transition-state theory on r2SCAN+rVV10 run on amorphous SiO2 surface with an OH density of 4.1 nm⁻², reaction O-H* + LaCp3 → O-La(C5H5)2* + CpH (LaCp3 = tris(cyclopentadienyl)lanthanum), 1.45 nm² supercell, gas pressure 10 Pa (remark: not checked against measurements; one patch of a glass that a learned potential made; the slab has a lower form) finished: Ea for desorption of the gaseous product (Arrhenius, 250 °C) = 0.54 eV, log₁₀ of the Arrhenius prefactor for desorption of the gaseous reaction product, in s⁻¹, at 250 °C = 16.7, log10 of the desorption rate constant of the gaseous product in s⁻¹ at 250 °C = 11.4